DFT results

| Compound | Case | Functional | Remark | C 1s binding energy shift vs. C bound to 3 H and Si in gas-phase DMATMS [eV] |
|---|---|---|---|---|
| α-cristobalite SiO2(101) slab with single (Q3) silanols at a coverage of 4.9 nm⁻² | C atom (in C3H9O3Si; bonded to 3 H and O) of the adsorbed product of the step O-SiMe3* + O3 → O-SiMe2(OOOMe)* (earlier: SiMe3(NMe2) binds at O-H and loses NMe2 as HNMe2), surface coverage 0.61 nm⁻² | PBEsol ΔSCF on r2SCAN+rVV10 geometries | not checked against measurements; the product may have lower forms | 2.65 |